| Formula | Symmetry | System | Functional | Remark | Result |
|---|---|---|---|---|---|
| HfO2 | Pca21 | Ta on Hf's site next to interstitial H, charge -1, C1 symmetry, local vibrational mode: the 3rd highest of 3 | PBEsol at r²SCAN's lattice | - | harmonic vibrational frequency 940 cm-1 |
| (101)-oriented alpha-cristobalite SiO2 with 4.9 Q3 Si-OH surface sites per nm² | - | band of the O-H stretch of OH bonded to B (one mode per cell) at the reacting site before the step B-O-H* + HfCl4 → B-O-HfCl3* + HCl (earlier: BCl3 binds at O-H and loses Cl as HCl, then H2O replaces the grafted group's Cl with OH, releasing HCl (twice)), 1.6 nm² cell | PBEsol | not checked against measurements; rough, from few k-points | absolute IR intensity A per cell (E ∥ surface, both directions summed) 52 km/mol |
| wurtzite ZnO | P63mc | Tc on Zn's site, charge +2, spin 1/2, about Cs symmetry, nucleus: Zn with 4 O at 1.97 to 2.02 Å, 3.42 Å from the atom with the most spin | HSE06 | the ground state is unsure | quadrupole coupling constant of ⁶⁷Zn 6.58 MHz; quadrupolar asymmetry parameter η_Q 0.40; Voronoi spin population of the atom 0.004 electrons; s-projected spin magnetization within the atom's PAW sphere 0.002 electrons; p-projected spin magnetization within the atom's PAW sphere 0.002 electrons; d contribution to the site's PAW-sphere spin magnetisation 0.001 electrons |
| gas-phase dissociative ionization e⁻ + Co(vtms)(CO)(NO) → Co(vtms)(NO)⁺ + CO + 2 e⁻ | - | vtms: vinyltrimethylsilane | r²SCAN-D4//ωB97X-D3(BJ) | not checked against measurements; a ground state's spin is unsure | thermochemical onset at 0 K 8.46 eV |